Calculated properties

CoNiSi4 (R-3m), (11-20) surface, 7.5 Å film by AM05 => density of states within about 0.2 eV of the Fermi energy 0.558 states/eV per atom
NbMoS2Se2 (P-6m2), neutral Se vacancy, 24-atom cell by GFN1-xTB (tight binding) => density of states within about 0.4 eV of the Fermi energy 0.617 states/eV per atom